Simulation summary

solid Ga2(C4H7O3)2(Me)4 (C4H7O3 has SMILES COC(=O)C(C)[O-]), crystal of discrete molecules, P21, 2 f.u. per primitive cell by r2SCAN+rVV10//rev-vdW-DF2 (remark: the same calculation in rev-vdW-DF2 missed its lab check on differences between like compounds; melting and decomposition are ignored) → log10 of the vapor pressure in Pa (25 °C) -2.9, log10 of the vapor pressure in Pa (50 °C) -1.3, log10 of the vapor pressure in Pa (100 °C) 1.3, log10 of the vapor pressure in Pa (150 °C) 3.3, sublimation temperature at a vapor pressure of 1 Torr 391 K
solid Cd(C6H12N2)(Me)2 (C6H12N2 has SMILES C1CN2CCN1CC2), crystal of discrete molecules packed in Pnma, primitive cell of 4 f.u. by PBE0-D4//rev-vdW-DF2 (remark: the same calculation in rev-vdW-DF2 missed its lab check on differences between like compounds; melting and decomposition are ignored; this method overstates metal-organics' vapor pressures, on average over tenfold; a very soft mode may overstate the entropy and pressure) → log10 of the vapor pressure in Pa (25 °C) -1.7, log10 of the vapor pressure in Pa (75 °C) 0.8, log10 of the vapor pressure in Pa (125 °C) 2.7, log10 of the vapor pressure in Pa (175 °C) 4.1, sublimation temperature at a vapor pressure of 1 Torr 382 K
solid Os(C5Me5)H5, molecular crystal, space group P21212, 4 formula units per primitive cell by rev-vdW-DF2 (remark: this method missed its lab check on differences between like compounds; melting and decomposition are ignored; this method overstates metal-organics' vapor pressures, on average over tenfold; a very soft mode may overstate the entropy and pressure; this functional's sublimation energies depend on the pseudopotentials) → log10 of the vapor pressure in Pa (25 °C) -0.8, log10 of the vapor pressure in Pa (50 °C) 0.4, log10 of the vapor pressure in Pa (100 °C) 2.4, log10 of the vapor pressure in Pa (150 °C) 3.9, sublimation temperature at a vapor pressure of 1 Torr 365 K
solid Pd(C7H5O2)2 (C7H5O2 has SMILES O=c1cccccc1[O-]), molecular crystal, sp. gr. P21/c, Z(primitive) = 4 by PBE0-D4//rev-vdW-DF2 (remark: the same calculation in rev-vdW-DF2 missed its lab check on differences between like compounds; melting and decomposition are ignored; this method overstates metal-organics' vapor pressures, on average over tenfold) → log10 of the vapor pressure in Pa (25 °C) -10.1, log10 of the vapor pressure in Pa (225 °C) 0.5, log10 of the vapor pressure in Pa (275 °C) 1.9, log10 of the vapor pressure in Pa (325 °C) 3.1, sublimation temperature at a vapor pressure of 1 Torr 558 K
solid Fe(C9H11O)(C5H5) (C9H11O has SMILES CCCC([O-])=C1C=CC=C1), crystal of discrete molecules, P212121, 4 f.u. per primitive cell by rev-vdW-DF2 (remark: this method missed its lab check on differences between like compounds; melting and decomposition are ignored; this method overstates metal-organics' vapor pressures, on average over tenfold; this functional's sublimation energies depend on the pseudopotentials) → log10 of the vapor pressure in Pa (25 °C) -2.5, log10 of the vapor pressure in Pa (75 °C) 0.2, log10 of the vapor pressure in Pa (125 °C) 2.3, log10 of the vapor pressure in Pa (175 °C) 3.9, sublimation temperature at a vapor pressure of 1 Torr 394 K
solid Fe(C9H10BN6)2 (C9H10BN6 has SMILES c1cnn([BH-](n2cccn2)n2cccn2)c1), molecular crystal, sp. gr. P42/ncm, Z(primitive) = 4 by r2SCAN+rVV10//rev-vdW-DF2 (remark: the same calculation in rev-vdW-DF2 missed its lab check on differences between like compounds; melting and decomposition are ignored) → log10 of the vapor pressure in Pa (25 °C) -9.5, log10 of the vapor pressure in Pa (175 °C) -0.9, log10 of the vapor pressure in Pa (225 °C) 0.8, log10 of the vapor pressure in Pa (275 °C) 2.2, sublimation temperature at a vapor pressure of 1 Torr 546 K
solid phase of BNH<sub>3</sub>F<sub>3</sub>, crystalline molecular solid, Pbca phase, Z = 8 per primitive cell by r2SCAN-D4//rev-vdW-DF2 (remark: the same calculation in rev-vdW-DF2 missed its lab check on differences between like compounds; melting and decomposition are ignored; the molecule's bonding changes as it leaves the crystal) → log10 of the vapor pressure in Pa (25 °C) -6.4, log10 of the vapor pressure in Pa (175 °C) 0.5, log10 of the vapor pressure in Pa (225 °C) 1.9, log10 of the vapor pressure in Pa (275 °C) 3.0, sublimation temperature at a vapor pressure of 1 Torr 508 K